{"compound": "BaIr", "space_group": "P4/nmm", "method": "PBE", "density [g/cm³]": 8.71, "cohesive energy [eV/atom]": 4.43, "states at Fermi level [per eV per atom]": 1.44}